Within PBEsol, TaPtNi2 (I4/mmm) is found to have a formation energy of -0.50 eV per atom.

Within PBEsol, TaNb (P21/m) is found to have a formation energy of 0.00 eV per atom.